DFT results

1. NiSi(010)/H/NiSi(010) sandwich (MnP-type NiSi, 7 H atoms per nm²), listed from the bottom up, close-packed rows parallel: DFT-r2SCAN (remark: an idealized interface; a lower structure may exist) average Bader charge of H atoms in the interlayer -0.30 e, shortest H–Si interatomic distance 1.69 angstrom, shortest H–Ni interatomic distance 1.55 angstrom
2. junction of two C11b-phase MoSi₂(110) electrodes with interfacial H at an areal density of 7.1 atoms nm⁻², listed from the bottom up, close-packed rows parallel: DFT-r2SCAN (remark: an idealized interface; a lower structure may exist) average Bader charge of H atoms in the interlayer -0.38 e, shortest H–Si interatomic distance 1.80 angstrom, shortest H–Mo interatomic distance 1.76 angstrom